First-principles data

Compound; Space group; Functional; Remark; Result; measured
Ge2 O6 Sn1; C2, no. 5; DFT (PBE); -; "direction-averaged optical dielectric constant 3.293; n_avg (long-wavelength limit, mean over directions) 1.815"; -
sodium oxide; Fm-3m, no. 225; DFT (PBEsol); -; "direction-averaged optical dielectric constant 3.239; n_avg (long-wavelength limit, mean over directions) 1.800; optical anisotropy Δn (ne − no) 0.000"; -
Bi1 Na1 O6 Zr2; C2/m, no. 12; DFT (PBE); -; "direction-averaged optical dielectric constant 4.123; n_avg (long-wavelength limit, mean over directions) 2.030"; -
F4 Li1 Na3; Pm-3m, no. 221; DFT (LDA); -; "direction-averaged optical dielectric constant 1.925; n_avg (long-wavelength limit, mean over directions) 1.387; optical anisotropy Δn (ne − no) 0.000"; -
Na3LiH4; Pm-3m; r2SCAN+D3(BJ)-ATM; -; direction-averaged optical dielectric constant 3.019; -
lithium nitride hydride; I41/a, no. 88; DFT (PBEsol); -; "direction-averaged optical dielectric constant 5.352; n_avg (long-wavelength limit, mean over directions) 2.313"; -
H2YGaO4; Pm; DFT (PBE); -; "direction-averaged optical dielectric constant 3.866; n_avg (long-wavelength limit, mean over directions) 1.966"; -
Hf1 O8 Ti3; P-4m2, no. 115; r2SCAN+D3(BJ)-ATM; -; direction-averaged optical dielectric constant 6.643; -
chalcopyrite copper gallium sulfide; -; DFT (PBE); doubtful; "direction-averaged optical dielectric constant 8.926; n_avg (long-wavelength limit, mean over directions) 2.988"; electronic permittivity 6.15 (chalcopyrite), refractive index 2.67 (chalcopyrite)
Sn3SiC4; P-43m; DFT (PBEsol); -; "direction-averaged optical dielectric constant 9.273; n_avg (long-wavelength limit, mean over directions) 3.045; optical anisotropy Δn (ne − no) 0.000"; -
Ba1 F6 Li2 Sr1; P4/mmm, no. 123; DFT (PBEsol); -; direction-averaged optical dielectric constant 2.577; -
Na1 S1 Se1 Y1; Cm, no. 8; DFT (PBEsol); -; "direction-averaged optical dielectric constant 5.793; n_avg (long-wavelength limit, mean over directions) 2.407"; -